First-principles data

GAM predicts that MgZn8 [I4/mmm, no. 139] (remark: without LO-TO splitting) has a highest phonon wavenumber at q = 0 (without LO–TO splitting) of 260 1/cm.

r²SCAN predicts that Be2Hg2S5Zn [I-4m2, no. 119] (ε = -3.6% along [110], all other strain components zero) (remark: without LO-TO splitting) has a highest phonon wavenumber at q = 0 (without LO–TO splitting) of 593 1/cm.

HSE gives K2Mg2SnTe4 [C2/m, no. 12] (same cell size and shape as Tl2SnMg2Te4) (remark: without LO-TO splitting) a highest phonon wavenumber at q = 0 (without LO–TO splitting) of 301 1/cm.

r2SCAN+D4 predicts that ClO2Rb [Cmcm, no. 63] ([001]–[100] shear strain: +3.6%) (remark: without LO-TO splitting) has a highest phonon wavenumber at q = 0 (without LO–TO splitting) of 831 1/cm.